First-principles data

We ran r2SCAN ΔSCF on r2SCAN+rVV10 geometries on a surface Hf atom (bonded to 6 O, and to O of the adsorbate; 2.3 Å below the adsorbate-free surface's top heavy atom; one of 2 alike) beside intact adsorbed acetone on amorphous HfO2 with 6.7 OH groups/nm² (areal coverage of 0.84 per square nanometer) (remark: its lab check passed, but had no case like this; one small patch, and a learned potential made the glass; a bond of the surface opens; less sure for a transition metal in a compound) and found that its core-level Hf 4f7/2 binding-energy shift (relative to the substrate's own line) is 0.39 eV, its initial-state part of the Hf 4f7/2 shift (relative to the substrate's own line) is 0.22 eV and its final-state (screening) part of the Hf 4f7/2 shift (relative to the substrate's own line) is 0.17 eV.
We ran r2SCAN ΔSCF on r2SCAN+rVV10 geometries on a Hf atom (bonded to 4 Cl, and to O of the surface) of intact adsorbed HfCl4 on α-cristobalite SiO2 (101) with a trimethylsiloxy grafting density of 2.4 nm⁻² and a surface OH density of 2.4 nm⁻² (areal coverage of 0.61 per square nanometer) (remark: not checked against measurements; one of several forms of this termination; less sure for a transition metal in a compound) and found that its core-level Hf 4f7/2 binding-energy shift (relative to Hf bonded to 4 Cl in gaseous HfCl4) is -1.52 eV, its initial-state part of the Hf 4f7/2 shift (relative to Hf bonded to 4 Cl in gaseous HfCl4) is -0.58 eV and its final-state (screening) part of the Hf 4f7/2 shift (relative to Hf bonded to 4 Cl in gaseous HfCl4) is -0.94 eV.